crystal & symmetry & system & method & remark & result \\
\hline
CoTiSi & Pnma, no. 62 & - & PET-OMat-S (machine-learned potential) & - & cell volume per atom 13.0 Å^3/atom \\
VNbO$_{5}$ & Cm, no. 8 & biaxial ε$_{∥}$ = +1.5%, (001) plane & rev-vdW-DF2 & doubtful & m$_{e}$* 1.16 mₑ \\